{"compound": "FeSe", "system": "sheet", "method": "PBE", "remark": "doubtful", "density of states within about 0.2 eV of the Fermi level [states/eV per atom]": 0.696}
{"compound": "Ba3In2O3Se3", "space_group": "No. 44", "system": "on the lattice of Ba3In2O3S3", "method": "r2SCAN", "remark": "doubtful", "hole mass (harmonic mean over directions) [m_e]": 0.599}